First-principles data

LAK on r2SCAN geometries run on amorphous oxide of Ga and Zn in the atomic ratio 2:1, Ga atom (bonded to 4 O; 2.83 Å from the defect) at an O vacancy (charge +2; the missing O was bonded to 2 Ga and 1 Zn; nearest metals Zn at 1.9 Å, Ga at 2.5 Å, Ga at 2.8 Å, Ga at 2.8 Å and Ga at 3.2 Å) (remark: such values missed their lab check; a learned potential made the glass) finished: ⁷¹Ga quadrupole coupling C_Q (eQV_zz/h) = -11.9 MHz
LAK on r2SCAN geometries run on amorphous 1:4:1 indium-gallium-zinc oxide, Ga atom (bonded to 4 O; 3.99 Å from the defect) at an O vacancy (charge +2; the missing O was bonded to 2 Ga and 1 Zn; nearest metals Ga at 2.1 Å, Ga at 2.4 Å, Ga at 2.8 Å, Ga at 3.0 Å and Zn at 3.2 Å) (remark: such values missed their lab check; a learned potential made the glass) finished: ⁷¹Ga quadrupole coupling C_Q (eQV_zz/h) = -17.2 MHz
LAK on r2SCAN geometries run on amorphous In-Ga-Zn oxide (In:Ga:Zn = 3:2:1), Ga atom (bonded to 4 O at 1.82 to 1.83 Å), defect-free, quenched sample 5 (remark: such values missed their lab check; a learned potential made the glass) finished: ⁷¹Ga quadrupole coupling C_Q (eQV_zz/h) = 7.8 MHz
r2SCAN run on amorphous oxide of Ga and Zn in the atomic ratio 5:1, Ga atom (bonded to 4 O; 3.74 Å from the defect) at interstitial H (charge -1; as a hydroxyl; nearest metals Zn at 2.5 Å, Ga at 2.5 Å, Ga at 2.6 Å, Ga at 2.6 Å and Ga at 2.8 Å) (remark: such values missed their lab check; a learned potential made the glass; metals trap two of the electrons) finished: ⁷¹Ga quadrupole coupling C_Q (eQV_zz/h) = -17.5 MHz, quadrupolar asymmetry parameter η_Q = 0.67